Calculated properties

Si2Cl6 adsorbed on non-crystalline SiO2 after drying, with strained, exposed Si atoms and 1.4 free OH per square nanometre (coverage 0.69 per nm², reacted: split into Si2Cl5 (on O) and Cl (on Si), 1 Si-Cl bond opened) was studied in RPBE-D3//r²SCAN+rVV10 (remark: the same calculation in r2SCAN+rVV10 missed its lab check; one small patch, and a learned potential made the glass; the surface is metastable, as it has a lower form; other products may be lower), where its reactive adsorption energy relative to the gas-phase molecule (negative = exothermic) equals -2.87 eV. gaseous Pd(PF3)3⁺ (doublet, cation of: tris(trifluorophosphine)palladium) was studied in ωB97X-D3(BJ), where its shortest Pd–P bond length (central atom to ligand) equals 2.297 Å, its longest center-to-ligand Pd–P distance equals 2.333 Å, its smallest angle subtended at palladium by two bonded phosphorus atoms equals 96 ° and its widest P–Pd–P angle equals 167 °. The reaction O-H* + Ru(cymene)(chd) → O-Ru(chd)(cymene·H)* (Ru(cymene)(chd) = (1,3-cyclohexadiene)(p-cymene)ruthenium) on amorphous WO3 with an OH density of 4.1 nm⁻², as a model of native W oxide (lateral cell area: 1.46 nm²) was studied in HSE06-D3(BJ)//r²SCAN+rVV10 (remark: r2SCAN+rVV10 missed its lab check on barriers; a lower path may exist; its electronic state is in doubt; one patch of a glass that a learned potential made), where its saddle-point energy relative to the isolated reactants equals 0.80 eV. the gas-phase dissociative electron attachment e⁻ + EtCOMe → CH3CH2C(O)CH2 + H⁻ (parent molecule: 2-butanone) was studied in CCSD(T)//ωB97X-D3(BJ) (remark: not checked against measurements), where its Eth (thermochemical, 0 K) equals 3.38 eV. Within BEEF-vdW on rescaled rev-vdW-DF2 geometries, Ge in place of one Si atom 0.4 Å below the Si-terminated ZrSi2(021) surface (axes c < a < b) (remark: the same calculation in rev-vdW-DF2 missed its lab check on pure metals) is found to have a Ge_Si defect formation energy with chemical potentials from solid Ge and solid Si of -0.36 eV and an energy change on moving the impurity to this site from an equivalent site 5.3 Å below the surface of -0.50 eV. Within LAK on r²SCAN geometries, an O atom (bonded to 2 In, 1 Ga and 1 Zn; 3.88 Å from the defect) at interstitial H (charge +1; as a hydroxyl; nearest metals Zn at 2.4 Å, In at 2.5 Å, Ga at 2.5 Å, Ga at 2.5 Å and Zn at 2.6 Å) in amorphous multicomponent oxide with In, Ga and Zn cations in a mole ratio of 2:1:2 (remark: such values missed their lab check; a learned potential made the glass) is found to have a C_Q (e²qQ/h) of ¹⁷O of -3.57 MHz. graphene-supported Ag_4 cluster (lowest-energy geometry found, no chemical reaction with the support) was studied in rev-vdW-DF2 (remark: the same calculation in r2SCAN+rVV10 missed its lab check), where its Eb = [n E_adatom/slab − E_cluster/slab − (n − 1) E_slab]/n equals 1.15 eV, its reaction energy for cluster(N) → cluster(N−1) + isolated adatom, all adsorbed equals 1.83 eV, its energy per atom relative to the bulk metal equals 1.43 eV, its average binding energy per atom of the supported cluster, free-atom reference (positive = bound) equals 1.33 eV and its fragmentation energy, N → 2 + 2 atoms, both fragments adsorbed equals 1.01 eV. The reaction EtOH → C2H5O* + H* (by C-H scission; EtOH = ethanol) on bare (111) face of copper (0.88 nm² supercell, gas pressure 10 Pa) was studied in transition-state theory on r²SCAN+rVV10 (remark: this method missed its lab check on sticking probabilities; with estimated vibrations), where its log10 A (s⁻¹), reaction from the adsorbed state, 250 °C equals 12.6 and its log10 of the surface reaction rate constant relative to the adsorbed state, k in s⁻¹, T = 250 °C equals 1.3. Within transition-state theory on ωB97M-V//r²SCAN+rVV10, the reaction OH* + benzotriazole → C6H4N3* + H2O on amorphous Al2O3 with 7.2 OH per nm² (1.11 nm² cell, gas at 10 Pa) (remark: not checked against measurements; one patch of a glass that a learned potential made; other bonds change too; the slab has a lower form) is found to have a −kB d ln k_des/d(1/T) of the gaseous product at 250 °C of 0.67 eV and a log10 k in s⁻¹ for the product desorption step at 250 °C of 10.9. An O atom (neighbours Ga at 1.86 Å (which has 4 O), Ga at 1.94 Å (6 O), Zn at 1.98 Å (4 O), In at 2.40 Å (6 O); 3.49 Å from the defect) at interstitial H (charge -1; as H on metal; nearest metals Zn at 1.7 Å, In at 2.0 Å, Ga at 2.5 Å, Zn at 3.0 Å and In at 3.1 Å) in amorphous multicomponent oxide with In, Ga and Zn cations in a mole ratio of 4:2:3 was studied in LAK ΔSCF on r²SCAN geometries (remark: not checked against measurements; a learned potential made the glass; usually not the lowest form at this charge; includes a lasting rearrangement of the glass; without the cell's charged background, about 0.2 eV higher per unit of positive charge), where its O 1s core-level shift (CLS) from the mean O binding energy in the pristine film equals 0.34 eV. The etch step (*Si)SiF3 + HF(g) + H2O(g) → *SiH + H2O(g) + SiF4(g) (HF breaking the last Si-Si back bond, with H2O as the proton's relay; once the site has reacted with 2 HF) on Si0.5Ge0.5(100)-2×1 with one H saturating the dangling bond of each dimer atom (starting coordination of the Si site: 3 F at 1.58, 1.59, 1.59 Å + 1 Si at 2.33 Å, scissile bond 2.33 Å, A_cell = 1.22 nm²) was studied in HSE06-D3(BJ)//r²SCAN+rVV10 with a ωB97M-V cluster correction (remark: not checked against measurements; one random arrangement of the alloy), where its co-adsorption energy of the two reactant molecules (negative if bound) equals -0.69 eV. Within ωB97M-V//ωB97X-D3(BJ), the reaction InF(g) → In(g) + F(g) (remark: not checked against measurements) is found to have a dissociation energy at 0 K of 5.35 eV.